DFT results

Crystal; Symmetry; System; Method; Remark; Near-Fermi-level density of states (DOS, window half-width ≈ 0.4 eV) [states/eV per atom]
HfGe2 (hafnium digermanide); Cmcm, No. 63; -; GGA-PBE; -; 0.286
Ni2PtIrSi4; Pm, No. 6; Pd incorporated on the Ni sublattice (site 2 of 2), 12.5% Pd-doped, at a (100) biaxial strain of -1% (ordered structure's axes); GGA-PBE; -; 0.260
B1 indium nitride; -; C incorporated on the N sublattice, 1 out of 16; LDA; doubtful: the average over energy may be far from the value at the Fermi level itself, and can even change the other way; 0.270
NbWO4; P-6m2; -; PBE+D3(BJ); doubtful; 0.330
FeLiP; P4/nmm, No. 129; Cl incorporated on the P sublattice, 1 out of 8; GGA-PBEsol; -; 0.419
PbTl; R-3m, No. 166; -; optB88-vdW; -; 0.507
ordered Ta0.5Nb0.5WAs4; Cm, No. 8; -; SCAN; -; 0.320
IrPtO4; P-3m1; -; PBE+D3(BJ); -; 0.390